Calculated properties

- SnTe2 (space group P-3m1): vdW-DF-cx average volume per atom 30.5 A^3/atom
- strontium diiodide (SrI<sub>2</sub>) (space group Pbca, #61): HSE06+D3 net spin moment 0.00 μ_B/atom